| crystal | case | functional | remark | Bader charge of Cl (ground state) [e] | Bader charge of Cl (with the core hole, counting its charge) [e] | adsorbate's gain of Bader electrons with the core hole (which overstates the charge transfer) |
|---|---|---|---|---|---|---|
| bare, unpassivated (001) surface of the monoclinic polymorph of HfO2 | Cl atom (in AlCl2; bonded to Al, and to Hf of the surface) of reacted AlCl3 (split into AlCl2 (on Hf and O) and Cl (on Hf)), adsorbed at a surface density of 0.95 × 10¹⁴ per cm² | r²SCAN on r²SCAN+rVV10 geometries | the surface is metastable, as it has a lower form; other products may be lower | -0.76 | -0.01 | 0.19 |
| dried a-SiO2 slab with a free OH coverage of 1.4 nm⁻² and strained Si exposed at the surface | Cl atom (bonded to Hf, and to Si of the surface; Cl-Hf 2.69 Å, Cl-surface Si 2.26 Å) of intact adsorbed HfCp2Cl2, adsorbed at a surface density of 0.69 × 10¹⁴ per cm² | r²SCAN on r²SCAN+rVV10 geometries | one small patch, and a learned potential made the glass; the surface is metastable, as it has a lower form | -0.70 | 0.00 | 0.16 |